Calculated properties

DFT (PBEsol) predicts that the point defect Er_{Si} in 4H-carborundum (4H polytype, quasicubic silicon site, -1 charge state) (remark: from a small supercell, whose images affect the defect strongly) has a smallest eigenvalue of the on-site force-constant matrix of Er of 19.9 eV/Å², an Er self-force constant in the principal direction of intermediate stiffness of 23.0 eV/Å² and an Er self-force constant along the stiffest principal axis of 23.0 eV/Å².
HSE06 hybrid DFT predicts that a substitutional Er impurity at the In site in indium gallium zinc oxide (space group R3m) (ordered host, defect in charge state 0) (remark: its small supercell probably lowers the symmetry) has a smallest eigenvalue of the on-site force-constant matrix of Er of 8.8 eV/Å², an Er self-force constant in the principal direction of intermediate stiffness of 18.1 eV/Å² and an Er self-force constant along the stiffest principal axis of 18.2 eV/Å².